Simulation summary

amorphous Al2O3 with 7.2 OH per 100 Å² of surface, bis(ethylcyclopentadienyl)ruthenium adsorbed, A = 1.11 nm² per cell; transition-state theory on HSE06-D3(BJ)//r2SCAN+rVV10 (remark: not checked against measurements; includes a surface proton's move; one patch of a glass that a learned potential made; the slab has a lower form); Arrhenius activation energy of molecular desorption (250 °C): 1.16 eV; log10 of the rate constant of molecular desorption in s⁻¹ (150 °C): 3.9; log10 of the rate constant of molecular desorption in s⁻¹ (250 °C): 6.6; log10 of the rate constant of molecular desorption in s⁻¹ (350 °C): 8.4; log10 of the rate constant of molecular desorption in s⁻¹ (450 °C): 9.6
amorphous SiO2 with 4.1 OH per 100 Å² of surface, trimethylaluminium adsorbed on a full inhibitor layer of bis(dimethylamino)dimethylsilane (bound by SiMe2(NMe2)2 + H* → SiC4H12N* + C2H7N; 2.1 per nm²), less one molecule per cell,, A = 1.45 nm² per cell; transition-state theory on ωB97M-V//r2SCAN+rVV10 (remark: not checked against measurements; one patch of a glass that a learned potential made; the reference layer relaxed to a lower form; the slab has a lower form; with estimated vibrations); Arrhenius activation energy of molecular desorption (250 °C): 1.12 eV; log10 of the rate constant of molecular desorption in s⁻¹ (150 °C): 4.3; log10 of the rate constant of molecular desorption in s⁻¹ (250 °C): 6.9; log10 of the rate constant of molecular desorption in s⁻¹ (350 °C): 8.6